formula & space group & case & functional & remark & energy of substitution [eV] \\
\hline
Si-III & - & W$_\text{Si}$, site fraction 1/64 & r²SCAN & - & 2.65 \\
HfN$_6$TiZr$_4$ & Pm, monoclinic & O$_\text{N}$ (next to 2 Ti and 4 Zr), site fraction 1/12 & r2SCAN+D3(BJ) & - & -1.56 \\
TiNiSnS3 & - & Bi substituting for Sn in a sheet, 1 in 6 & mBEEF & doubtful: it includes the strain energy of another functional's geometry & -0.06 \\
Ba2CuN2 & I4/mmm & Sr substituting for Ba, 1 in 10 & PBEsol & - & -0.15 \\
Lu2Si2O7 & C2/m & Cu substituting for Si, 1 in 6 & PBEsol & - & 10.31 \\
Al$_{10}$Cu$_4$Ru & I4/mmm, tetragonal & Ge$_\text{Al}$ (site 1 of 3), site fraction 1/20 & r2SCAN+SOC & doubtful: it includes the strain energy of another functional's geometry & 0.40 \\
AlBaPdSr & R3m, rhombohedral & Ni$_\text{Al}$, site fraction 1/7 & HSE06 & - & 0.77 \\
AgAlIn$_4$Te$_8$ & P-42m, tetragonal & Sb$_\text{Te}$ (next to 1 Ag and 2 In), site fraction 1/16 & PBEsol & - & 0.94 \\
Hg$_3$Te$_5$Zn$_2$ & C2, monoclinic & Cd$_\text{Hg}$ (site 2 of 2), site fraction 1/9 & MS1 & doubtful: it includes the strain energy of another functional's geometry & -0.43 \\
CSi$_5$ & Cmc2$_1$, orthorhombic & O$_\text{C}$, site fraction 1/6 & PBEsol & - & -3.34 \\
GeSi$_9$Sn$_2$ & P1, triclinic & In$_\text{Sn}$ (next to 2 Ge and 2 Si), site fraction 1/4 & SG4 & doubtful: it includes the strain energy of another functional's geometry & 0.47 \\
GaIn$_2$P$_2$Sb & Imm2, orthorhombic & Pb$_\text{Ga}$, site fraction 1/5 & PET-MAD-S 1.6 (machine-learned potential) & - & 1.42 \\
GeHfSe & P4/nmm, tetragonal & Br$_\text{Se}$, site fraction 1/16 & SevenNet-0 (machine-learned potential) & - & 0.68 \\
andalusite (Al$_2$O$_5$Si) & - & In$_\text{Al}$ (6-fold site), site fraction 1/8 & AM05 & doubtful: it includes the strain energy of another functional's geometry & 4.26 \\
Au$_7$Zn & Fm-3m, cubic & Li$_\text{Zn}$, site fraction 1/4 & HSE06 & - & -0.70 \\
Ag$_6$CaGa$_4$ & P-6m2, hexagonal & Pb$_\text{Ag}$ (10-fold site), site fraction 1/18 & r²SCAN & - & 0.52 \\
AlCa$_2$Ni$_4$Si$_3$ & C222, orthorhombic & Ge$_\text{Si}$ (4-fold site), site fraction 1/9 & LDA & doubtful: it includes the strain energy of another functional's geometry & 0.31 \\
Mg3HfIn4 & C2/m & Pb substituting for Mg (next to 4 Hf and 8 In), 1 in 12 & MACE-MPA-0 (machine-learned potential) & - & 0.58 \\
LiBi & P4/mmm & Sb substituting for Bi, 1 in 16 & PBEsol & - & 0.00 \\
CaAu8Al4 & C2/m & Si substituting for Al, 1 in 8 & r2SCAN+D3(BJ)-ATM & - & 1.25 \\
D022 NbPd3 & I4/mmm & Na substituting for Pd (site 1 of 2), 1 in 27 & PET-OMat-S (machine-learned potential) & - & 2.08 \\
Cd$_3$Hg$_2$S$_7$Zn$_2$ & Cm, monoclinic & Ga$_\text{Hg}$ (site 1 of 2), site fraction 1/6 & HSE06 & doubtful: it includes the strain energy of another functional's geometry & -0.55 \\
Ca5AuSi2 & Fmmm & Na substituting for Ca (site 2 of 3), 1 in 20 & PBEsol & - & 0.99 \\
1T-S$_2$Ta & P-3m1, trigonal & Ti$_\text{Ta}$, site fraction 1/9 & HSE06+D3(BJ) & - & -1.04 \\